orthorhombic BiSnAuAg4Sb (I212121, #24)
functional: rMS-RPBEl
calculated E_gap: 0.00 eV